Calculations on Zn2InGa8 (Cm) with DFT-r2SCAN yield a formation energy of 0.06 eV atom⁻¹.